Computed values

## VHf2NbC4 (vanadium hafnium niobium carbide) (space group C2/m, No. 12)
PBEsol results
Debye temperature from elastic constants: 653.8 K